Simulation summary

amorphous In-Zn oxide (In:Zn = 1:3), Zn atom (neighbours O at 1.94, 1.96 and 1.97 Å; H at 1.69 Å; nearest metal Zn at 2.66 Å; 1.69 Å from the defect) at an O vacancy holding two H (charge 0; as two H on metals; the missing O was bonded to 1 In and 3 Zn; nearest metals In at 2.0 Å, Zn at 2.1 Å, Zn at 2.1 Å, Zn at 2.3 Å and In at 3.3 Å); LAK on r2SCAN geometries (remark: such values missed their lab check; a learned potential made the glass); quadrupole coupling C_Q of ⁶⁷Zn -13.1 MHz; field-gradient asymmetry η 0.75
amorphous ternary oxide containing gallium and zinc in a mole ratio of 1 to 5, Zn atom (bonded to 3 O; to 4 O without the defect; 2.25 Å from the defect) at an O vacancy holding two H (charge +2; as one H on metal and a hydroxyl; the missing O was bonded to 4 Zn; nearest metals Zn at 1.9 Å, Zn at 1.9 Å, Zn at 2.3 Å, Zn at 2.9 Å and Zn at 3.1 Å); LAK on r2SCAN geometries (remark: such values missed their lab check; a learned potential made the glass); quadrupole coupling C_Q of ⁶⁷Zn 52.4 MHz
amorphous ternary oxide containing indium and zinc in a mole ratio of 1 to 5, Zn atom (bonded to 4 O; 4.00 Å from the defect) at an O vacancy holding one H (charge +1; as H on metal; the missing O was bonded to 4 Zn; nearest metals Zn at 1.9 Å, Zn at 2.0 Å, Zn at 2.1 Å, Zn at 3.1 Å and Zn at 3.1 Å); r2SCAN (remark: such values missed their lab check; a learned potential made the glass); quadrupole coupling C_Q of ⁶⁷Zn 22.4 MHz; field-gradient asymmetry η 0.57
amorphous Ga-Zn oxide (Ga:Zn = 1:2), Zn atom (bonded to 5 O at 1.97 to 2.47 Å), defect-free, quenched sample 4; HSE06 on r2SCAN geometries (remark: such values missed their lab check; a learned potential made the glass); quadrupole coupling C_Q of ⁶⁷Zn 17.6 MHz
amorphous ternary oxide containing indium and zinc in a mole ratio of 1 to 2, Zn atom (neighbours O at 1.99, 2.00 and 2.00 Å; H at 1.74 Å; nearest metal Zn at 2.91 Å; 1.74 Å from the defect) at an O vacancy holding one H (charge +1; as H on metal; the missing O was bonded to 2 In and 2 Zn; nearest metals Zn at 1.9 Å, In at 2.1 Å, In at 2.2 Å, Zn at 2.7 Å and Zn at 3.4 Å); LAK on r2SCAN geometries (remark: such values missed their lab check; a learned potential made the glass; includes a lasting rearrangement of the glass); quadrupole coupling C_Q of ⁶⁷Zn -15.3 MHz; field-gradient asymmetry η 0.77
amorphous ternary oxide containing gallium and zinc in a mole ratio of 1 to 1, Zn atom (bonded to 5 O; 3.46 Å from the defect) at an O vacancy holding one H (charge -1; as H on metal; the missing O was bonded to 2 Ga and 1 Zn; nearest metals Zn at 1.7 Å, Ga at 1.7 Å, Ga at 2.1 Å, Zn at 3.4 Å and Ga at 3.5 Å); r2SCAN (remark: such values missed their lab check; a learned potential made the glass; metals trap two of the electrons); quadrupole coupling C_Q of ⁶⁷Zn 18.8 MHz; field-gradient asymmetry η 0.65